First-principles data

Q: What does DFT (r2SCAN) give for a Ga atom (bonded to 4 O; 3.41 Å from the defect) at an O vacancy holding one H (charge +1; as H on metal; the missing O was bonded to 2 Ga and 1 Zn; nearest metals Ga at 1.8 Å, Zn at 2.0 Å, Ga at 2.5 Å, Zn at 3.1 Å and Ga at 3.3 Å) in amorphous Ga-Zn oxide (Ga:Zn = 2:1) (remark: not checked against measurements; a learned potential made the glass; without the cell's charged background, about 0.2 eV higher per unit of positive charge; with the core hole its sign may differ)?
A: The initial-state Ga 1s binding-energy shift (relative to its element's mean in the defect-free film) is 0.32 eV and the initial-state Ga 1s binding-energy shift (relative to the same atom without the defect) is 0.06 eV.

Task: estimate the DFT (r2SCAN) result for a Ga atom (bonded to 5 O; 3.24 Å from the defect) at interstitial H (charge -1; as a hydroxyl; nearest metals Ga at 2.4 Å, Ga at 2.4 Å, Ga at 2.5 Å, Ga at 2.8 Å and Ga at 3.2 Å) in am-Ga₂O₃ (remark: not checked against measurements; a learned potential made the glass; metals trap two of the electrons, and in HSE06 such forms are almost never as stable as charge +1; includes a lasting rearrangement of the glass; without the cell's charged background, about 0.2 eV higher per unit of positive charge; with the core hole its sign may differ).
Answer: initial-state Ga 1s binding-energy shift (relative to its element's mean in the defect-free film) 0.01 eV and initial-state Ga 1s binding-energy shift (relative to the same atom without the defect) 0.02 eV

Task: estimate the DFT (r2SCAN) result for a Ga atom (bonded to 4 O; 3.91 Å from the defect) at an O vacancy holding two H (charge +2; as one H on metal and a hydroxyl; the missing O was bonded to 2 In and 1 Ga; nearest metals Ga at 1.9 Å, In at 2.0 Å, In at 2.3 Å, Ga at 3.3 Å and Zn at 3.6 Å) in amorphous InGaZnO₄ cooled from the melt at 3 K/ps (remark: not checked against measurements; a learned potential made the glass; without the cell's charged background, about 0.2 eV higher per unit of positive charge; with the core hole its sign may differ).
Answer: initial-state Ga 1s binding-energy shift (relative to its element's mean in the defect-free film) -0.02 eV and initial-state Ga 1s binding-energy shift (relative to the same atom without the defect) 0.05 eV

Q: What does DFT (r2SCAN) give for a Ga atom (bonded to 4 O; 3.53 Å from the defect) at an O vacancy (charge +2; the missing O was bonded to 2 Ga and 1 Zn; nearest metals Zn at 2.2 Å, Ga at 2.3 Å, Ga at 2.6 Å, Zn at 3.3 Å and Zn at 3.5 Å) in amorphous In-Ga-Zn-O (In:Ga:Zn = 1:2:1) (remark: not checked against measurements; a learned potential made the glass; without the cell's charged background, about 0.2 eV higher per unit of positive charge; with the core hole its sign may differ)?
A: The initial-state Ga 1s binding-energy shift (relative to its element's mean in the defect-free film) is -0.22 eV and the initial-state Ga 1s binding-energy shift (relative to the same atom without the defect) is 0.08 eV.

Task: estimate the DFT (r2SCAN) result for a Ga atom (bonded to 5 O; 3.79 Å from the defect) at an O vacancy (charge +2; the missing O was bonded to 3 Ga; nearest metals Ga at 2.1 Å, Ga at 2.6 Å, Ga at 2.7 Å, Ga at 3.1 Å and Ga at 3.4 Å) in amorphous In-Ga-O with In:Ga = 1:5 (remark: not checked against measurements; a learned potential made the glass; includes a lasting rearrangement of the glass; without the cell's charged background, about 0.2 eV higher per unit of positive charge; with the core hole its sign may differ).
Answer: initial-state Ga 1s binding-energy shift (relative to its element's mean in the defect-free film) -0.35 eV and initial-state Ga 1s binding-energy shift (relative to the same atom without the defect) -0.21 eV

Q: What does DFT (r2SCAN) give for a Ga atom (bonded to 4 O; 3.47 Å from the defect) at interstitial H (charge -1; as H on metal; nearest metals Zn at 1.7 Å, In at 1.8 Å, In at 2.7 Å, Zn at 3.3 Å and In at 3.4 Å) in amorphous In-Ga-Zn-O (In:Ga:Zn = 1:3:6) (remark: not checked against measurements; a learned potential made the glass; usually not the lowest form at this charge; without the cell's charged background, about 0.2 eV higher per unit of positive charge; with the core hole its sign may differ)?
A: The initial-state Ga 1s binding-energy shift (relative to its element's mean in the defect-free film) is 0.00 eV and the initial-state Ga 1s binding-energy shift (relative to the same atom without the defect) is -0.43 eV.

Task: estimate the DFT (r2SCAN) result for a Ga atom (bonded to 4 O; 2.73 Å from the defect) at an O vacancy (charge +2; the missing O was bonded to 2 In and 1 Zn; nearest metals In at 2.5 Å, In at 2.5 Å, Zn at 2.6 Å, Ga at 2.7 Å and Ga at 3.4 Å) in amorphous In-Ga-Zn-O (In:Ga:Zn = 2:1:1) (remark: not checked against measurements; a learned potential made the glass; without the cell's charged background, about 0.2 eV higher per unit of positive charge; with the core hole its sign may differ).
Answer: initial-state Ga 1s binding-energy shift (relative to its element's mean in the defect-free film) 0.17 eV and initial-state Ga 1s binding-energy shift (relative to the same atom without the defect) 0.21 eV